Computed values

Within HSE06, MgAs3P (No. 7) is found to have an average distance from P to its 2 nearest neighbors of 2.306 Å and an average distance from As to its 2 nearest neighbors of 2.369 Å.